{"compound": "formation of the neutral complex [Ge(H2PO4)(OH)(H2O)] from [Ge(H2O)4]²⁺ and HPO4²⁻ with release of 2 H2O in aqueous solution", "system": "ligand, in any protonation state: phosphate", "method": "PBE0-D3(BJ)/SMD//B3LYP-D4 with no outer waters", "remark": "the same calculation in ωB97M-V/SMD missed its lab check; the method's mean absolute error on like measurements is 10.0 log units", "decadic logarithm of the complexation constant at 25 °C": 31.9}